{"compound": "Sc5SiSe5", "space_group": "Cm", "method": "r²SCAN", "bulk modulus B_0 [GPa]": 68}
{"compound": "CuSr2O2Cl", "space_group": "R-3m", "method": "HSEsol", "magnetic moment per atom [μ_B/atom]": 0.0}
{"compound": "ordered Mg0.75Zn0.25Te (110) surface", "space_group": "I-42m", "method": "r²SCAN+rVV10", "surface energy σ [J m⁻²]": 0.5}
{"compound": "CuIn5Te8 (copper indium telluride)", "space_group": "C2", "method": "r²SCAN+rVV10", "ΔE_f [eV atom⁻¹]": -0.4}
{"compound": "GaVO4", "space_group": "Cmcm", "system": "temperature: 300, mass of: Ga, mass: 52.0", "method": "Boltzmann equation in r²SCAN+U, with Ga's mass set to 52", "average lattice thermal conductivity at 300 K (BTE, r2SCAN+U) with the atomic mass of one element changed [W/mK]": 13.59, "maximum directional κ_lat at T = 300 K from the phonon BTE with r²SCAN+U force constants and an artificial mass for one element [W/mK]": 16.48, "smallest principal value of the lattice thermal conductivity tensor at 300 K from the Boltzmann transport equation with r²SCAN+U and a modified mass for one element [W/mK]": 11.72, "ratio of highest to lowest directional lattice thermal conductivity at 300 K from the Boltzmann transport equation with r2SCAN+U and a modified atomic mass for one element": 1.41, "r2SCAN+U BTE mean phonon thermal conductivity κ_ph at 300 K with no isotope disorder and the mass of one element substituted [W/mK]": 13.65, "r2SCAN+U BTE mode-averaged phonon linewidth normalized by frequency at 300 K with mass substitution on one element [%]": 1.52}
{"compound": "Zn3In2S6 (zinc indium sulfide)", "space_group": "R3", "system": "(10-11) face", "method": "r²SCAN+rVV10", "remark": "may be polar", "surface energy σ [J m⁻²]": 0.7}
{"compound": "Sc2Sr2Ge2O", "space_group": "I4/mmm", "method": "r²SCAN", "bulk modulus B_0 [GPa]": 62}
{"compound": "In2TeS2", "space_group": "I41md", "method": "DD-r²SCANH with spin-orbit coupling", "calculated bandgap energy [eV]": 2.9}